Compound, Space group, System, Functional, "Distance from the Ru atom to its nearest neighbour, Se (charge +1) [Å]", Displacement of the Ru atom from the lattice site (charge +1) [Å], "Distance from the Ru atom to its nearest neighbour, Se (charge 0) [Å]", Displacement of the Ru atom from the lattice site (charge 0) [Å], "Distance from the Ru atom to its nearest neighbour, Se (charge -1) [Å]", Displacement of the Ru atom from the lattice site (charge -1) [Å]
cristobalite-like GeSe₂, No. 122, Ru atom occupying a Ge lattice site, DD-RSH-CAM, 2.29, 0.02, 2.31, 0.01, 2.34, 0.27